Calculated properties

NH-precovered Mo(321) (10.8 NH per nm²) with adsorbed MoOCl₄, slab cell with a surface area of 1.11 nm² by RPBE//rev-vdW-DF2 (remark: the same calculation in rev-vdW-DF2 missed its lab check on clean surfaces; the layer rearranges into a higher form than its reference, and a lower one may exist; a pose with a barely broken bond is lower; an adsorbed state may be short-lived; it may split as it lands) → change in adsorption energy relative to the clean surface (positive = weaker binding) 3.01 eV
OOH(ads) on Cl-precovered Rh(111) with an Cl areal density of 6.0 × 10^14 cm⁻², slab cell with a surface area of 1.01 nm² by RPBE//rev-vdW-DF2 (remark: the same calculation in rev-vdW-DF2 missed its lab check on clean surfaces; an adsorbed state may be short-lived; a bond is so stretched that an adsorbate may be little more than its pieces; includes a transfer of charge that depends on the cell, and is probably overstated) → change in adsorption energy relative to the clean surface (positive = weaker binding) 0.46 eV
H₂O(ad) on an Ir(211) slab preloaded with 1.6 C5H4Et groups per nm², slab cell with a surface area of 1.82 nm² by rev-vdW-DF2 (remark: this method missed its lab check on clean surfaces; the clean surface's cell may differ in width) → change in adsorption energy relative to the clean surface (positive = weaker binding) 0.09 eV
AlH(CH₃)₂* on Al-terminated RuAl(100) at a preadsorbed EtCp coverage of 2.5 nm⁻², slab cell with a surface area of 1.61 nm² by optB88-vdW//rev-vdW-DF2 (remark: the same calculation in rev-vdW-DF2 missed its lab check on clean surfaces; the layer rearranges into a higher form than its reference, and a lower one may exist; the search may have missed a lower arrangement of the layer; the clean surface's cell may differ in width) → change in adsorption energy relative to the clean surface (positive = weaker binding) 0.72 eV
SiH₃N(CH₃)₂ on N(CH₃)₂-covered C54 TiSi₂(111) (Si-terminated, initially 3.7 N(CH₃)₂/nm²), slab cell with a surface area of 1.36 nm² by optB88-vdW//rev-vdW-DF2 (remark: the same calculation in rev-vdW-DF2 missed its lab check on clean surfaces; an adsorbed state may be short-lived; it may split as it lands; it binds differently on the clean surface) → change in adsorption energy relative to the clean surface (positive = weaker binding) 0.41 eV
SiH₄ adsorbed on Si-terminated CoSi₂(111) carrying 4.0 preadsorbed C5H5 per nm², slab cell with a surface area of 1.49 nm² by r2SCAN+rVV10//rev-vdW-DF2 (remark: the same calculation in rev-vdW-DF2 missed its lab check on clean surfaces; the layer has a lower arrangement that the search missed; the clean surface's cell may differ in width) → change in adsorption energy relative to the clean surface (positive = weaker binding) -0.07 eV
SiH2I2 adsorbed on Si-terminated PtSi(011) (axes b < a < c) precovered with 3.8 CH3 per nm², slab cell with a surface area of 1.58 nm² by RPBE//rev-vdW-DF2 (remark: the same calculation in rev-vdW-DF2 missed its lab check on clean surfaces; it binds differently on the clean surface) → change in adsorption energy relative to the clean surface (positive = weaker binding) 0.06 eV
H₂O adsorbed on Ru(0001) precovered with 0.6 cymene per nm², 1.59 nm² cell, cymene: p-cymene by optB88-vdW//rev-vdW-DF2 (remark: the same calculation in rev-vdW-DF2 missed its lab check on clean surfaces; the clean surface's cell may differ in width) → change in adsorption energy relative to the clean surface (positive = weaker binding) 0.06 eV
SiH₃CH₃/Si-terminated Mo₃Si(110) with an C precoverage of 11.1 nm⁻², slab cell with a surface area of 1.35 nm² by RPBE//rev-vdW-DF2 (remark: the same calculation in rev-vdW-DF2 missed its lab check on clean surfaces; the surface itself rearranges; the layer rearranges into a lower form than its reference; an adsorbed state may be short-lived; it may split as it lands; the layer has a lower arrangement that the search missed; may include a further rebuilding of the surface; it binds differently on the clean surface) → change in adsorption energy relative to the clean surface (positive = weaker binding) 0.90 eV
Si2H6 adsorbed on Si-terminated IrSi(011) (axes b < a < c) precovered with 2.5 CH2CHCH2 per nm², slab cell with a surface area of 1.57 nm² by r2SCAN+rVV10//rev-vdW-DF2 (remark: the same calculation in rev-vdW-DF2 missed its lab check on clean surfaces; it may split as it lands; an adsorbed state may be short-lived; it binds differently on the clean surface) → change in adsorption energy relative to the clean surface (positive = weaker binding) 0.16 eV
TiI₄ on I-precovered (6.6 nm⁻²) Al-terminated γ-TiAl(110), slab cell with a surface area of 1.37 nm² by optB88-vdW//rev-vdW-DF2 (remark: the same calculation in rev-vdW-DF2 missed its lab check on clean surfaces; the surface itself rearranges; may include a further rebuilding of the surface; it binds differently on the clean surface) → change in adsorption energy relative to the clean surface (positive = weaker binding) 0.40 eV
Co(CO)₃(NO)_ad on the CoAl(110) facet terminated by both Al and Co and already bearing H adatoms at an areal density of 4.4 nm⁻², slab cell with a surface area of 0.91 nm² by RPBE//rev-vdW-DF2 (remark: the same calculation in rev-vdW-DF2 missed its lab check on clean surfaces; an adsorbed state may be short-lived) → change in adsorption energy relative to the clean surface (positive = weaker binding) -0.01 eV